Q: What does r2SCAN+rVV10 give for SrLaRh (space group R-3m)?
A: The real part of the dielectric function at 633 nm is 1.3 and the imaginary part of the dielectric constant at a wavelength of 633 nm is 12.

Q: What does r2SCAN give for monoclinic thallium rhodium neptunium sulfide Tl2Rh2NpS6 (space group C2/m, No. 12)?
A: The average volume per atom is 23.2 A^3/atom.

Q: What does r2SCAN shifted to the HSE06 gap + SOC give for monoclinic lead lanthanum fluoride PbLa2F8 (space group C2/m, No. 12)?
A: The energy at which direct absorption first reaches 1 per micrometre is 6.41 eV, the calculated E_onset − Eg is 0.00 eV, the energy at which direct absorption first reaches 10 per micrometre is 6.41 eV, the direct optical absorption coefficient α at λ = 589 nm is 0.00 per μm and the limiting efficiency of a 0.5-micrometre-thick solar cell based on the direct absorption spectrum is 0.0 %.

Q: What does r2SCAN give for tetragonal Zr2FeZn intermetallic (space group P4/mmm, No. 123)?
A: The net magnetization is 0.09 μB/atom.

Q: What does r2SCAN+rVV10 shifted to the HSE06 gap give for NaTlB2Br8 (space group R-3)?
A: The energy at which direct absorption first reaches 1 per micrometre is 5.59 eV, the calculated E_onset − Eg is 0.06 eV, the energy at which direct absorption first reaches 10 per micrometre is 5.68 eV, the direct optical absorption coefficient α at λ = 589 nm is 0.00 per μm and the limiting efficiency of a 0.5-micrometre-thick solar cell based on the direct absorption spectrum is 0.0 %.

Task: estimate the r2SCAN + SOC result for LiBaScTe3 (space group Cmcm).
Answer: valence-band spin splitting 0.00 meV, linear spin-splitting coefficient for holes 0.00 eV Å, conduction-band spin splitting 0.00 meV and conduction-band spin-splitting coefficient α 0.00 eV Å

Q: What does r2SCAN+U give for monoclinic bismuth nickel hafnium oxide Bi2NiHfO6 (space group P2_1/c, No. 14)?
A: The me* (DOS) is 1.2 m₀, the effective density of states in the conduction band at 300 K is 3.4e+19 per cm³, the energy distance to the next-lowest conduction band with the same spin orientation is 0.01 eV, the effective hole mass is 1.8 m₀, the valence-band density-of-states effective mass is 1.9 m₀ and the effective density of states for holes at T = 300 K is 6.8e+19 per cm³.

Task: estimate the r2SCAN result for Y2Hf3Zn2 (space group R3m).
Answer: avg. Bader charge (Y) 1.43 e, avg. Bader charge (Hf) -0.08 e and avg. Bader charge (Zn) -1.31 e

Q: What does r2SCAN give for NiSc6S4 (space group Cmcm)?
A: The ΔHf is -1.63 eV per atom.

Q: What does r2SCAN give for orthorhombic Pd2InSn2 intermetallic (space group Pmmn, No. 59)?
A: The number of electrons in occupied 5s states per Sn atom is 1.4, the mean energy of the filled tin 5s states measured from the Fermi level is -7.65 eV, the number of electrons in occupied 5p states per Sn atom is 2.5 and the mean energy of the filled tin 5p states measured from the Fermi level is -3.75 eV.

Task: estimate the r2SCAN result for RbKMg2H6 (space group P4/mmm).
Answer: magnitude of e²qQ/h at the K site 0.045 MHz, highest nuclear quadrupole resonance frequency of potassium 0.023 MHz, EFG Vzz (Mg) -0.011 ×10²¹ V/m², EFG asymmetry parameter η at the Mg site 0.00, magnitude of e²qQ/h at the Mg site 0.055 MHz and highest nuclear quadrupole resonance frequency of magnesium 0.016 MHz

Q: What does r2SCAN give for LaCrO4(OH) (space group P21/c)?
A: The magnitude of e²qQ/h at the Cr site is 3.47 MHz, the highest nuclear quadrupole resonance frequency of chromium is 1.96 MHz, the EFG Vzz (H) is 4.25 ×10²¹ V/m², the EFG asymmetry parameter η at the H site is 0.02, the magnitude of e²qQ/h at the H site is 0.294 MHz and the highest nuclear quadrupole resonance frequency of hydrogen is 0.222 MHz.